Simulation summary

We ran rev-vdW-DF2 on AlI3 adsorbed on Al-terminated θ-CuAl2(001) precovered with 1.1 iPr-amd per nm² (1.83 nm² cell, iPr-amd: N,N'-diisopropylacetamidinate) (remark: the surface itself rearranges) and found that its total net Bader charge summed over the adsorbate atoms is -1.16 e, its adsorption-induced work function change is 0.75 eV and its highest adsorbate normal-mode frequency (harmonic approximation) is 319 1/cm. We ran ωB97M-V/SMD//B3LYP-D4 on the Sn–O bond-breaking reaction of H₃PO₄ with the Sn(CH₃)(OH)₂-OSn(OH)₂CH₃ cluster (Sn-oxo photoresist model) in water (3 further explicit waters, etchant at 1 mol/L, a path on which the metal first binds the new group) (remark: this method missed its lab check; the change with temperature is unreliable; a deeper minimum may come first, from which it would be higher; rough, as its top isn't a saddle; the metal has fewer neighbors than in many solids, so may react far more easily than its film; the metal may hold too few waters; ωB97M-V's barriers on metals are below measured ones; forms with a further bridge, which can be much lower, were left out) and found that its ΔG‡(80 °C, largest rise from reactants or any earlier minimum) is 25.9 kJ/mol, its common logarithm of the transition-state theory (TST) rate per bond per second in 1 molar etchant at 80 °C is 9.0, its ΔG‡(160 °C, largest rise from reactants or any earlier minimum) is 25.7 kJ/mol and its common logarithm of the transition-state theory (TST) rate per bond per second in 1 molar etchant at 160 °C is 9.9. We ran ωB97M-V/SMD//B3LYP-D4 on the second transition state in the aqueous cleavage of the Si-O bond of SiF3-OAl(OH)2(H2O) (a cluster model of a silicate of Al) by water (helped by H3PO4) (3 further explicit waters, etchant at 1 mol/L, associative path; at this point: Si-O forms and H transfer) and found that its Wiberg index of the scissile Si–O bond to the leaving group is 0.61, its IAO net charge q(Si) of the central atom is 1.96 e, its IAO atomic charge on the departing O atom is -0.97 e and its WBI of the forming Si–O bond is 0.16. We ran PBEsol ΔSCF on HSE06 geometries on an In atom (bonded to 3 O at 2.00 to 2.27 Å and 1 N at 2.09 Å; bonded to the added N; 0.1 Å into the amorphous SiO2 from the interface) at an O vacancy with added N (charge -1; 1.3 Å into the amorphous InGaZnO4 from the interface) in a stack of amorphous SiO2 on amorphous InGaZnO4 (remark: atoms' shifts narrowly missed their lab check; one small model of the interface) and found that its In 3d core-level shift (CLS) referenced to the same atom in the defect-free cell is -0.45 eV, its In 3d initial-state shift referenced to the same atom without the defect is -0.29 eV and its final-state term of ΔEB(In 3d) relative to the same atom in the defect-free model is -0.16 eV. We ran LC-ωPBE on a threefold-coordinated Ga with a dangling bond, bonded to two As and one O, near the interface of Al₂O₃ on the cation-terminated In₀.₅Ga₀.₅As(001) surface (0.5 Å into the In0.5Ga0.5As from interface 1, the upper cation-terminated (001) face of In0.5Ga0.5As against Al2O3, total charge 0, reaction: among the atoms of Ga• + NH3, a step that breaks N-H and forms Ga-H and Al-O) (remark: one path at one site in one model; an end point may not be fully relaxed; the path dips below its end; the products have a lower arrangement; not checked against measurements) and found that its EFS relative to neutral DB + NH₃(g) is 0.92 eV. We ran optB88-vdW//rev-vdW-DF2 on the dissociation of adsorbed CHCHCCH into adsorbed CHCCHC and H on Rh(100) (remark: the same calculation in rev-vdW-DF2 missed its lab check) and found that its activation energy from the adsorbed reactant is 0.79 eV. We ran PBEsol on HSE06 geometries on S on O's site in β-Ga2O3 in C2/m (charge +1, spin 1/2, on the O site with 3 Ga at a mean 1.91 Å, about C1 symmetry, nucleus: Ga with 3 O at 1.80 to 1.83 Å and 1 S at 2.22 Å, 2.22 Å from the atom with the most spin) (remark: this charge is never the stable one; the isotropic part lacks core polarization) and found that its A_iso(⁶⁹Ga) is -34.2 MHz and its axial hyperfine coupling constant b of ⁶⁹Ga (with A∥ = a + 2b) is -1.07 MHz. When a C atom (bonded to 2 H, C and Al, and to Zr of the surface) of intact adsorbed AlEt3 on hydroxylated monoclinic ZrO2(-111), with 4.5 bridging OH per nm² (coverage 0.75 per nm²) is calculated with HSE06 ΔSCF on r2SCAN+rVV10 geometries (remark: its lab check passed, but had no case like this; a bond of the surface opens), the C 1s BE (vs. E_vac of the adsorbate-free surface, one-point calibration to experiment) is 288.19 eV. We ran GGA-PBEsol on Nb segregated to the coincidence interface between Ru(0001) and Si-terminated 3C-SiC(111) (one solute atom per 0.76 nm², matched at 4:3 surface cells, rotated by 30°, SiC strained by 1.4% and 1.4%) (remark: not checked against measurements; an idealized interface, with no sites tried inside the SiC) and found that its ΔE_seg for the most stable segregation site, bulk Ru substitutional reference (negative = attractive) is -1.02 eV. We ran GGA-PBEsol on the band of the symmetric Ru-F stretch of F bonded to two Ru (one mode per cell) at the reacting site after the step WF6 → WF5* + F* on Ru(0001), with a quarter layer of O in hcp hollows (2×2) (1.0 nm² cell) (remark: not checked against measurements; the product may have lower forms) and found that its IR intensity per cell with the field normal to the surface is 3.2 km/mol. When non-polar o-HfO₂ (Pbcn) containing La on 6.25% of the cation sites, charge-balancing vacancies on 1.56% of the O sites and excess uncompensated vacancies on 1.56% of the O sites (stress-free, one quasi-random Hf30La2O62 cell) is calculated with r2SCAN+rVV10, the mean La charge state from Bader partitioning, positive for electron loss is 2.14 e, the mean Hf charge state from Bader partitioning, positive for electron loss is 2.69 e and the mean O charge state from Bader partitioning, positive for electron loss is -1.37 e. We ran HSE on Sn-site Ca (Ca_{Sn}) in rutile SnO₂ (charge +1, spin 3/2, about Cs symmetry, nucleus: O with 2 Sn at 2.13 to 2.14 Å and 1 Ca at 2.32 Å, with the most spin, mean of 3 alike) (remark: the ground state is unsure) and found that its Fermi contact hyperfine coupling a_iso of ¹⁷O is -16.0 MHz, its A_dip(¹⁷O) (A∥ = A_iso + 2A_dip) is -43.3 MHz, its electric quadrupole interaction constant eQV_zz/h of O-17 is -14.0 MHz, its quadrupolar asymmetry parameter ηQ is 0.55, its Voronoi atomic spin population ρ is 0.886 electrons and its Ns↑ − Ns↓ in the atom's PAW sphere is 0.013 electrons.